Simulation summary

## Sc₃AlO (Pm3̄m, no. 221), -3% biaxial strain in the (111) plane
r2SCAN results
lattice constant a: 4.322 Å
density: 3.664 g/cm³
mean distance to the nearest neighbour: 2.330 Å
shortest distance from O to its first shell of neighbours: 2.161 Å
longest distance from O to its first shell of neighbours: 2.161 Å
strain normal to the (111) plane: 1.909 %

## AuTlI₄ (C2/m, no. 12)
r2SCAN results
lattice constant a: 8.327 Å
lattice constant b: 14.19 Å
lattice constant c: 4.552 Å
density: 6.007 g/cm³
mean distance to the nearest neighbour: 2.821 Å
β of the conventional cell: 110.9 °

## TaMoFe₄ (P3̄m1, no. 164)
PBEsol results
remark: doubtful
lattice constant a: 4.656 Å
lattice constant c: 7.688 Å
density: 11.51 g/cm³
mean distance to the nearest neighbour: 2.436 Å
shortest distance from Mo to its first shell of neighbours: 2.724 Å
longest distance from Mo to its first shell of neighbours: 2.856 Å

## Hf₆PtSn (P3̄, no. 147), +3% biaxial strain in the (0001) plane
r2SCAN results
lattice constant a: 7.951 Å
lattice constant c: 9.268 Å
density: 13.60 g/cm³
mean distance to the nearest neighbour: 2.818 Å
shortest distance from Hf to its first shell of neighbours: 2.744 Å
longest distance from Hf to its first shell of neighbours: 3.558 Å

## CoNi₅In₂ (I4/mmm, no. 139)
PBEsol results
lattice constant a: 5.221 Å
lattice constant c: 7.347 Å
density: 9.653 g/cm³
mean distance to the nearest neighbour: 2.604 Å

## Fe₂CoMn₃Ni₂ (R3m, no. 160)
PBEsol results
remark: doubtful
lattice constant a: 2.436 Å
lattice constant c: 48.01 Å
density: 9.145 g/cm³
mean distance to the nearest neighbour: 2.415 Å

## La2AlLuO6 (Pm), -1% uniaxial strain along [001]
PBEsol results
lattice constant a: 5.864 Å
lattice constant b: 3.851 Å
lattice constant c: 7.640 Å
density: 5.911 g/cm³
mean distance to the nearest neighbour: 2.019 Å
shortest distance from O to its first shell of neighbours: 1.769 Å

## MgMnCu₄Zn₂ (P4/mmm, no. 123)
r2SCAN results
lattice constant a: 4.175 Å
lattice constant c: 6.056 Å
density: 7.300 g/cm³
mean distance to the nearest neighbour: 2.566 Å
shortest distance from Mn to its first shell of neighbours: 2.553 Å
longest distance from Mn to its first shell of neighbours: 2.553 Å